Computed values

Task: estimate the GGA-PBE result for the (110) surface of WMoGe2Si2 in P4mm (9.3 Å film).
Answer: electron work function 4.30 eV

Task: estimate the GGA-PBEsol result for a neutral O vacancy (next to 2 La and 2 Y) in LaY2LuO6 in Pm (30-atom cell, from the pure elements).
Answer: E_form 6.63 eV

Task: estimate the PET-OMAD-S (machine-learned potential) result for N substituting for C (next to 6 Ti) in Ti3NbAl2C2 in P3m1 (1 in 8).
Answer: substitutional energy -2.34 eV

Q: What does DFT-LDA give for the (11-20) facet of rhombohedral InGaZnO4 (IGZO) in R3m (6.6 Å film)?
A: The IP is 6.61 eV.

Q: What does GGA-PBE give for neutral antisite Se on the Sn sublattice (Se_Sn) in trigonal Cd2SnSe3 in P-3m1 (24-atom cell, from the pure elements)?
A: The E_form is 1.72 eV.

Q: What does GGA-PBE give for tetragonal SrCdGeTe4 in P-42m?
A: The E_f is -0.61 eV per atom.

Q: What does GGA-PBEsol give for Y3InP2N2 in P4/mmm?
A: The E_f is -0.95 eV per atom.

Q: What does GGA-PBE give for a neutral O vacancy (next to 2 Mg and 2 Ti) in karrooite (MgTi2O5) in Cmcm (48-atom cell) (remark: doubtful: the moment doesn't fit the electron count, so bands are partly filled on this k-mesh)?
A: The net magnetic moment of the simulation cell (spin only) is 1 Bohr magnetons and the maximum local spin moment is 0.168 Bohr magnetons.

Task: estimate the HSE06 hybrid DFT result for a nanosheet of TiCrBr6.
Answer: magnetization M 0.50 μB/atom

Task: estimate the r2SCAN meta-GGA result for a neutral Ge vacancy (V_Ge) (next to 1 Ge, 6 Pt and 1 Si) in monoclinic ordered PtGe0.375Si0.625 in Pm (32-atom cell).
Answer: average DOS within approximately ±0.4 eV of the Fermi level 0.233 states/eV per atom

Task: estimate the r2SCAN+SOC result for the (11-20) surface of ScAuGe in P63mc (4.3 Å film) (remark: doubtful: it includes the strain energy of another functional's geometry).
Answer: surface energy γ 1.33 J/m²

Q: What does GGA-PBE give for the (110) facet of tetragonal ScAg2 in I4/mmm (5.0 Å film)?
A: The electron work function is 3.80 eV.

Task: estimate the GGA-PBEsol result for Br substituting for Cl (Br_Cl) in orthorhombic TlCl (thallium chloride) in Cmcm (1 in 12).
Answer: substitutional energy 0.17 eV

Q: What does DFT-LDA give for a nanosheet of monoclinic ordered In0.75Ga0.25Se0.75S0.25 in Cm (2 layers) (remark: doubtful)?
A: The IP is 5.54 eV.

Task: estimate the SevenNet-l3i5 (machine-learned potential) result for the (0001) facet of trigonal NiSi2 (nickel disilicide) in P-3m1 (10.6 Å film).
Answer: surface energy γ 1.13 J/m²

Task: estimate the PET-MAD-S 1.6 (machine-learned potential) result for the (11-20) facet of trigonal ordered Al0.5In0.5CuO2 in P-3m1 (4.7 Å film).
Answer: surface energy γ 1.15 J/m²